Simulation summary

Task: estimate the r2SCAN+rVV10 result for RbInI3 (P-1).
Answer: occupied I 5p band center relative to the valence band maximum -1.45 eV

Q: What does r²SCAN give for monoclinic ZnCu<sub>2</sub>SiSeS<sub>3</sub> (Cm)?
A: The occupied Se 4p band center relative to the valence band maximum is -3.78 eV, the number of electrons in occupied 3p states per S atom is 4.9 and the occupied S 3p band center relative to the valence band maximum is -4.46 eV.

Task: estimate the r2SCAN+rVV10 result for monoclinic ZnAg<sub>2</sub>P<sub>2</sub>S<sub>6</sub> (C2/c).
Answer: occupied S 3p band center relative to the valence band maximum -2.90 eV

Q: What does r2SCAN+U give for monoclinic CeLiKBr<sub>5</sub> (C2/c)?
A: The occupied Br 4p band center relative to the valence band maximum is -2.17 eV.

Task: estimate the r2SCAN+rVV10 result for Cs2USe3 (C2/m).
Answer: occupied Se 4p band center relative to the valence band maximum -1.92 eV

Q: What does r2SCAN+rVV10 give for monoclinic NaCsGe<sub>2</sub>Cl<sub>6</sub> (C2/c)?
A: The occupied Cl 3p band center relative to the valence band maximum is -2.21 eV.

Task: estimate the r2SCAN+rVV10 result for monoclinic CsSbBr<sub>4</sub> (P2<sub>1</sub>/c).
Answer: occupied Br 4p band center relative to the valence band maximum -1.97 eV

Task: estimate the r2SCAN+rVV10 result for stannite HgCu<sub>2</sub>SiTe<sub>4</sub> (I-42m).
Answer: occupied Te 5s band center relative to the valence band maximum -11.85 eV, number of electrons in occupied 5p states per Te atom 4.5 and occupied Te 5p band center relative to the valence band maximum -3.36 eV

Task: estimate the r2SCAN+rVV10 result for orthorhombic Ho<sub>2</sub>BaTe<sub>4</sub> (Pnma).
Answer: occupied Te 5p band center relative to the valence band maximum -2.04 eV

Q: What does r2SCAN+rVV10 give for monoclinic SnCsICl<sub>2</sub> (P2<sub>1</sub>/m)?
A: The occupied I 5p band center relative to the valence band maximum is -1.33 eV, the number of electrons in occupied 3p states per Cl atom is 5.5 and the occupied Cl 3p band center relative to the valence band maximum is -2.56 eV.

Task: estimate the r2SCAN+rVV10 result for monoclinic Sn<sub>2</sub>CaRb<sub>2</sub>Se<sub>4</sub> (C2/m).
Answer: occupied Se 4p band center relative to the valence band maximum -2.64 eV

Q: What does r2SCAN+rVV10 give for monoclinic PbLiCsBr<sub>4</sub> (P2<sub>1</sub>/m)?
A: The occupied Br 4p band center relative to the valence band maximum is -1.32 eV.

Task: estimate the r²SCAN result for Cu8GeS6 (Pmn21).
Answer: occupied S 3p band center relative to the valence band maximum -4.57 eV

Task: estimate the r2SCAN+rVV10 result for monoclinic SnAuSbTe<sub>3</sub> (P2<sub>1</sub>/m).
Answer: occupied Sb 5s band center relative to the valence band maximum -8.96 eV, number of electrons in occupied 5p states per Sb atom 2.7, number of electrons in occupied 5s states per Te atom 1.9, occupied Te 5s band center relative to the valence band maximum -11.31 eV, number of electrons in occupied 5p states per Te atom 4.3 and occupied Te 5p band center relative to the valence band maximum -2.82 eV

Q: What does r2SCAN+rVV10 give for monoclinic C<sub>12</sub>H<sub>10</sub>HgSe<sub>2</sub> (P2<sub>1</sub>/c)?
A: The occupied Se 4p band center relative to the valence band maximum is -2.26 eV.

Task: estimate the r2SCAN+rVV10 result for monoclinic KRbSiTe<sub>2</sub>Se (C2/m).
Answer: occupied Te 5s band center relative to the valence band maximum -10.27 eV, number of electrons in occupied 5p states per Te atom 4.6, occupied Te 5p band center relative to the valence band maximum -1.68 eV, number of electrons in occupied 4p states per Se atom 4.9 and occupied Se 4p band center relative to the valence band maximum -1.80 eV

Task: estimate the r2SCAN+rVV10 result for trigonal SnPbKBr<sub>6</sub> (P-31c).
Answer: occupied Sn 5s band center relative to the valence band maximum -6.21 eV, number of electrons in occupied 5p states per Sn atom 1.7, number of electrons in occupied 4p states per Br atom 5.4 and occupied Br 4p band center relative to the valence band maximum -2.64 eV

Task: estimate the r2SCAN+rVV10 result for KMgInI4 (P21/m).
Answer: occupied I 5p band center relative to the valence band maximum -1.82 eV

Q: What does r2SCAN+rVV10 give for triclinic Ga<sub>2</sub>MnTe<sub>3</sub>S (P1)?
A: The occupied Te 5s band center relative to the valence band maximum is -10.79 eV, the number of electrons in occupied 5p states per Te atom is 4.4, the occupied Te 5p band center relative to the valence band maximum is -2.21 eV, the number of electrons in occupied 3p states per S atom is 4.7 and the occupied S 3p band center relative to the valence band maximum is -3.22 eV.

Q: What does r2SCAN+U+rVV10 give for monoclinic Al<sub>2</sub>MnI<sub>6</sub>Br<sub>2</sub> (C2/m)?
A: The occupied Br 4p band center relative to the valence band maximum is -1.85 eV.

Task: estimate the r2SCAN+rVV10 result for rocksalt lead(II) telluride (Fm-3m).
Answer: occupied Te 5p band center relative to the valence band maximum -2.04 eV

Task: estimate the r2SCAN+rVV10 result for orthorhombic CuLaSrTeSe<sub>2</sub> (Cmcm).
Answer: occupied Te 5s band center relative to the valence band maximum -10.81 eV, number of electrons in occupied 5p states per Te atom 4.9, occupied Te 5p band center relative to the valence band maximum -2.39 eV, number of electrons in occupied 4p states per Se atom 4.9 and occupied Se 4p band center relative to the valence band maximum -2.46 eV

Q: What does r2SCAN+rVV10 give for monoclinic BiAgNaBr<sub>5</sub> (C2/c)?
A: The occupied Br 4p band center relative to the valence band maximum is -1.88 eV.

Task: estimate the r2SCAN+rVV10 result for CuMnP2S6 (C2).
Answer: occupied S 3p band center relative to the valence band maximum -3.36 eV